Calculated properties

Ir(111), with a quarter layer of O in fcc hollows (2×2), surface Ir atom (bonded to O and 9 Ir, and to C of the adsorbate; 1.0 Å below the adsorbate-free surface's top heavy atom) beside reacted CoCp(CO)2 (split into C6H5CoO (on Ir) and CO (on Ir)), coverage 0.98 per nm² by r²SCAN on r²SCAN+rVV10 geometries (remark: other products may be lower) → Bader charge of Ir (ground state) 0.27 e, Bader charge of Ir (with the core hole, counting its charge) 0.10 e